First-principles data

Sr₂LaNbO₆ (space group C2/m, monoclinic) by DFT-PBEsol => polycrystalline shear wave velocity 2.880 km s⁻¹, θD from the mean sound velocity 391.2 K
TaNbInGe (space group P-3m1) by DFT (LDA) => density of states within about 0.2 eV of the Fermi energy 0.719 states/eV per atom
C₅Cl₃MnO₅Sn (space group P2₁/c, monoclinic) by rVV10 => CBM effective mass 1.79 m0
W2MoS2Se4 (space group P3m1) by HSE06+D3(BJ) (remark: doubtful: it includes the strain energy of another functional's geometry) => formation energy per atom -0.75 eV atom⁻¹